- TaMo5 (space group Cmmm, orthorhombic): DFT-r2SCAN mean net atomic charge of Ta from Bader analysis 0.60 e, mean net atomic charge of Mo from Bader analysis -0.12 e
- La2Rh4ZnSb3 (space group P-4m2, tetragonal): DFT-r2SCAN number of electrons in occupied 3d states per Zn atom 10, occupied Zn 3d band center relative to the Fermi level -7.36 eV, number of electrons in occupied 5s states per Sb atom 1.5, occupied Sb 5s band center relative to the Fermi level -10.27 eV, number of electrons in occupied 5p states per Sb atom 3.4, occupied Sb 5p band center relative to the Fermi level -3.78 eV
- YSc2Cu3 (space group P4/mmm, tetragonal): DFT-r2SCAN Im ε_inter at ħω = 3 eV 7.7, Im ε_inter at ħω = 5 eV 8.5
- Rb4PdSi2O7 (space group P-1, triclinic): DFT-r2SCAN electron effective mass m_n* (density of states) 5.7 mₑ, effective conduction band density of states (300 K) 3.4e+20 per cm³, energy distance from the lowest conduction band to the next 1.03 eV, effective mass of holes 9.8 mₑ, DOS effective mass m*_DOS (holes) 14 mₑ, effective DOS N_v (T = 300 K) 1.3e+21 per cm³
- SnF4 (space group Ccce, orthorhombic): r2SCAN+rVV10 average electron effective mass 0.54 mₑ
- Zr5In4 (space group P63/mcm): DFT-r2SCAN net magnetization 0.00 μ_B/atom
- TiTaPdAu (space group P4mm, tetragonal): DFT-r2SCAN Fermi-level density of states g(E_F) in the presence of SOC 0.43 per eV per atom
- HfMn2Ga5 (space group I4/mmm, tetragonal): DFT-r2SCAN magnitude of m_s(Mn) with SOC 3.23 μB, total spin magnetic moment with spin-orbit coupling 6.07 μB per formula unit
- TiRh4Zn3 (space group P4/mmm, tetragonal): DFT-r2SCAN bare Drude plasma energy 4.55 eV, minimum unscreened plasma energy over polarizations 4.44 eV, lowest bulk plasmon energy 13.38 eV, solar absorptance of an opaque sample 43 %, T_vis of a 10 nm film 18 %, energy width ΔE of the hyperbolic window 0.00 eV
- NaMnCrF6 (space group P321, trigonal): r2SCAN+U elastic modulus c11 98.7 GPa, elastic modulus c12 48.2 GPa, elastic modulus c13 47.0 GPa, elastic modulus c33 63.0 GPa, elastic modulus c44 25.5 GPa, elastic modulus c14 -1.7 GPa
- Rb2NaVBr6 (space group Fm-3m, cubic): r2SCAN+U+rVV10 electric field gradient V_zz at Rb 0.184 ×10²¹ V/m², (V_xx − V_yy)/V_zz at the Rb site 0.00, magnitude of e²qQ/h at the Rb site 0.594 MHz, highest nuclear quadrupole resonance frequency of rubidium 0.297 MHz, electric field gradient V_zz at Na 0.00 ×10²¹ V/m², electric field gradient V_zz at V 7.15 ×10²¹ V/m²
- BaCaAu3 (space group Cmcm, orthorhombic): DFT-r2SCAN Im ε_inter at ħω = 3 eV 6.5, Im ε_inter at ħω = 5 eV 5.5